Simulation summary

Calculations on wurtzite AlN in which Ca replaces 8.33% of the cations and O replaces 8.33% of the anions (fully relaxed Al₄₄Ca₄N₄₄O₄ supercell, one special quasi-random structure) with DFT-PBEsol yield a stiffened longitudinal acoustic velocity along c of 10.03 km/s.

With DFT-HSE06, we obtain for wurtzite GaN with Mg on 8.33% of the cation sites and Ta on 4.17% of the cation sites (stress-free, one quasi-random Ga42Mg4Ta2N48 cell) (remark: not checked against measurements) a stiffened longitudinal acoustic velocity along c of 7.73 km/s.

With DFT-PBEsol, we obtain for wurtzite GaN with Be on 12.5% of the cation sites and compensating vacancies on 4.17% of the N sites (stress-free, one quasi-random Ga42Be6N46 cell) (remark: not checked against measurements) a stiffened longitudinal acoustic velocity along c of 7.92 km/s.

With DFT (LDA), we obtain for w-GaN:Sc with Sc at 16.7% of cation sites (fully relaxed Ga₄₀Sc₈N₄₈ supercell, one special quasi-random structure) (remark: not checked against measurements) a stiffened longitudinal acoustic velocity along c of 7.54 km/s.